DFT results

Hf2CuAs(111) surface (space group P21/m, #11)
functional: r2SCAN
γ_surf: 1.6 J m⁻²

CsUF6 (space group R-3), (3-2-12) surface
functional: r2SCAN+rVV10
γ_surf: 0.2 J m⁻²